Q: What does DFT-PBEsol give for zinc at the Σ5 (310)[001] symmetric tilt grain boundary in fcc rhodium (one solute atom per 0.91 nm²) (remark: the same calculation in r2SCAN missed its lab check)?
A: The ΔE_seg for the most stable segregation site, bulk Rh substitutional reference (negative = attractive) is -0.20 eV.